Calculated properties

When tetrakis(tert-butoxo)hafnium adsorbed on a full inhibitor layer of bis(dimethylamino)dimethylsilane (bound by SiMe2(NMe2)2 + H* → SiC4H12N* + C2H7N; 1.7 per nm²), less one molecule per cell, on amorphous HfO2 with 6.7 OH per nm² (1.19 nm² cell) is calculated with rev-vdW-DF2//r2SCAN+rVV10 (remark: not checked against measurements; crowded by its periodic images; one patch of a glass that a learned potential made), the molecular adsorption energy (negative if bound) is -1.16 eV.
We ran HSE06 on an O vacancy in a stack of monoclinic HfO2(010) between Mo(110) electrodes with 5.6 more O per nm² (9.9 Å from the electrode's outer plane at interface 2, in the monoclinic HfO2, at a site bonded to 3 Hf, 9.4×10¹³ per cm²) (remark: one site in one model; not checked against measurements) and found that its formation energy at the electrode's Fermi level (against O2 molecules) is 6.58 eV, its scavenging energy to move this site's O into the electrode (negative if favourable) (between the electrode's inner atoms) is 6.08 eV and its energy to move this site's O to the nearer interface (negative if favourable) is 2.82 eV.